Simulation summary

Formula	Symmetry	Theory	Spin magnetization [T]
cubic Mn2PdS4 (manganese palladium sulfide)	Fd-3m	r2SCAN with spin–orbit coupling	0.57